Simulation summary

At the DFT (r2SCAN) level, FeSc₂Ta [P4mm] shows a mean spins with what they induce (Fe) of 1.47 μB.

At the DFT (r2SCAN) level, InNi₉Zr₂ [P4/mmm] shows a log moment slope with log volume of 2.87 and a hydrostatic bulk modulus of 182 GPa.

According to DFT (r2SCAN), Ge₄Ni₆Y [P6̄m2] has a mean Bader basin volume (Y) of 14.3 Å³, a mean Bader basin volume (Ni) of 12.3 Å³ and a mean Bader basin volume (Ge) of 14.9 Å³.

According to r2SCAN+U shifted to the HSE06 gap, MgAl2VO6 [P1] has a refractive index at 589 nm (at 33° from c) of 1.93, a refractive index at 589 nm (at 24° from b) of 1.97 and a refractive index at 589 nm (at 23° from a) of 2.05.